Task: estimate the r2SCAN+D4 result for Ta9S [P4/nmm].
Answer: barrier to sliding 12.22 meV/Å² and barrier to sliding, at the harder gap if there are two 12.22 meV/Å²

Task: estimate the r2SCAN meta-GGA result for Mn5Al4Bi [P4/nmm] (remark: the magnetic order is undecided).
Answer: largest atomic moment 3.43 μB, magnetisation 0.00 T, size of the spin polarisation at Fermi level 0.00 % and lead of parallel spins over the best other order -43 meV per magnetic atom

Q: What does r2SCAN meta-GGA give for LiBaAs [P-6m2]?
A: The shear modulus is 25 GPa and the Young's modulus is 61 GPa.

Task: estimate the HSE06+D3 result for MnMo17S36 [Amm2].
Answer: volume 17 Å³/atom

Q: What does r2SCAN+rVV10 give for the WCoP(111) surface [Pnma] (treated as non-magnetic)?
A: The work function is 4.7 eV.

Task: estimate the r2SCAN meta-GGA result for TaSbO4 [Pna21].
Answer: density 7.49 g/cm³, energy above competing phases -35 meV/atom and cohesive energy 6.07 eV/atom
As measured, it has a density of 7.46 g/cm³ (stibiotantalite).

Task: estimate the r2SCAN+rVV10 result for Na11CuSi12O12N12 [P1].
Answer: bulk modulus 113 GPa

Task: estimate the DD-r2SCANH result for Be2BPN4 [Pc].
Answer: excess of the least direct gap over the band gap by DD-r2SCANH 0.23 eV

Task: estimate the HSE06 hybrid DFT result for In2S3 [Pbcn].
Answer: calculated band gap 1.4 eV
Experimentally, In2S3 (β, I41/amd) has a band gap of 2.1 eV (indirect).

Q: What does r2SCAN meta-GGA give for neutral V_Al in Sc2Al2C3 [R-3m]?
A: The change of the net moment by a vacancy is 0.00 μB.

Task: estimate the r2SCAN meta-GGA result for RbPd2As2 [C2/m].
Answer: shear modulus 13 GPa and Young's modulus 35 GPa

Q: What does HSE06 hybrid DFT give for CuMg30InV16O72 [P3]?
A: The calculated band gap with spin-orbit coupling is 1.24 eV.

Q: What does r2SCAN meta-GGA give for the KPtGa6(201) surface [P4/nmm]?
A: The work function is 3.8 eV.

Q: What does HSE06 hybrid DFT give for NaTeO3 [R3]?
A: The calculated least direct gap is 2.46 eV and the calculated band gap with spin-orbit coupling is 1.50 eV.

Q: What does r2SCAN meta-GGA give for the CuGaAl(100) surface [F-43m]?
A: The work function is 4.3 eV.

Q: What does r2SCAN meta-GGA give for ordered Ta2.5Nb0.5Ir2PtAl2Sb [C2]?
A: The volume is 19 Å³/atom.

Q: What does r2SCAN meta-GGA give for the Ta2CrFeC3(31-1) surface [Cm]?
A: The surface energy is 1.8 J/m2.

Q: What does r2SCAN+rVV10 give for 3R-MoSeS [R3m]?
A: The energy of formation is -0.9 eV/atom.

Q: What does DFT (PBEsol) give for neutral V_O in La2OsO5 [I4/m]?
A: The change of the net moment by a vacancy is 0.00 μB.

Task: estimate the r2SCAN meta-GGA result for NaBaAgSiO4 [P-42c].
Answer: calculated least direct gap 2.10 eV

Q: What does the study of a defect (r2SCAN+rVV10, against HSE06's band edges, with one trapped carrier's self-interaction removed) give for H_i in K5In4Br9 [I4/mmm]?
A: The defect's formation energy in mid-gap, under the growth that favours it is 1.45 eV.

Q: What does r2SCAN meta-GGA give for In2Zr9N9 [I4/mmm] (treated as non-magnetic)?
A: The volume is 14 Å³/atom.

Task: estimate the HSEsol result for TlBiS2 [R-3m].
Answer: energy of formation -0.4 eV/atom

Q: What does r2SCAN meta-GGA give for interstitial He in Cu3Sc4O8 [R-3m]?
A: The binding energy of one added He atom is -0.37 eV, the volume that one added He atom takes up is 0.9 Å³ and the change of the cell's net moment with one He atom added is 0.00 μB.